1. CoCrO$_{4}$·H$_{2}$O [C2/c]: DFT-HSE06 maximum absolute local magnetic moment on Co (atomic-sphere integration) 2.58 μB
2. IrRhMg$_{2}$O$_{8}$ [Cmmm]: DFT-HSE06 maximum absolute local magnetic moment on Rh (atomic-sphere integration) 0.83 μB, maximum absolute local magnetic moment on O (atomic-sphere integration) 0.40 μB
3. LiAgMnCl4 [Imma]: DFT-HSE06 maximum absolute local magnetic moment on Mn (atomic-sphere integration) 4.50 μB
4. RbSr2CoO4 [Cmcm]: DFT-HSE06 maximum absolute local magnetic moment on Co (atomic-sphere integration) 2.80 μB, maximum absolute local magnetic moment on O (atomic-sphere integration) 0.26 μB
5. PaFeCoO$_{6}$ [P4$_{2}$nm]: DFT-HSE06 maximum absolute local magnetic moment on Fe (atomic-sphere integration) 4.01 μB, maximum absolute local magnetic moment on Co (atomic-sphere integration) 1.23 μB
6. PtMnGeO$_{6}$ [P$\bar{3}$1c]: DFT-HSE06 maximum absolute local magnetic moment on Mn (atomic-sphere integration) 2.71 μB
7. V$_{16}$Bi$_{3}$O$_{32}$ [P1]: DFT-HSE06 maximum absolute local magnetic moment on V (atomic-sphere integration) 1.45 μB, maximum absolute local magnetic moment on O (atomic-sphere integration) 0.11 μB
8. MoNaRb$_{2}$Cl$_{6}$ [Fm$\bar{3}$m]: DFT-HSE06 maximum absolute local magnetic moment on Mo (atomic-sphere integration) 2.09 μB
9. GdMnO3 [Pnma]: DFT-HSE06 maximum absolute local magnetic moment on Gd (atomic-sphere integration) 6.87 μB, maximum absolute local magnetic moment on Mn (atomic-sphere integration) 3.33 μB
10. CuNiF5 [P-1]: DFT-HSE06 maximum absolute local magnetic moment on Ni (atomic-sphere integration) 1.69 μB
11. perovskite MnPrO$_{3}$: DFT-HSE06 (remark: 4f moments left out) maximum absolute local magnetic moment on Mn (atomic-sphere integration) 3.35 μB
12. Fr3(SO4)2 [C2/m]: DFT-HSE06 maximum absolute local magnetic moment on O (atomic-sphere integration) 0.23 μB